First-principles data

DFT (LDA) predicts that Sc3AlN4 (R-3m) (-0.5% uniaxial strain along [11-20]) (remark: doubtful: the gap is so narrow that the bands may be crossed or inverted) has a calculated lowest direct bandgap of 1.308 eV.